Task: estimate the GGA-PBEsol result for Co_Cu in orthorhombic CuAl5 (Cmmm, #65) (1 in 6).
Answer: DOS within ~0.4 eV of E_F 0.381 states/eV per atom

Task: estimate the GFN1-xTB (tight binding) result for In_Pt in 1T-PtSe2 (P-3m1, #164) (1 in 9).
Answer: DOS within ~0.4 eV of E_F 0.344 states/eV per atom

Task: estimate the PBE+D3(BJ) result for hexagonal TaWS2Se2 (P-6m2, #187).
Answer: DOS within ~0.4 eV of E_F 0.364 states/eV per atom

Task: estimate the GGA-PBEsol result for Cr_Fe (next to 6 Fe and 2 Mn) in trigonal MnFe5 (P-3m1, #164) (3.33% Cr) (remark: doubtful).
Answer: DOS within ~0.4 eV of E_F 1.083 states/eV per atom, spin polarization near the Fermi level 41.14 %, net μ_spin per cell 66.08 Bohr magnetons and max. atomic spin moment m_s 2.146 Bohr magnetons